Br10 Cl1 I1 Rb12 in C2/m; r2SCAN meta-GGA; energy of mixing from Rb6ClBr5 and Rb6IBr5 in the C2/m structure: -0.254 meV/atom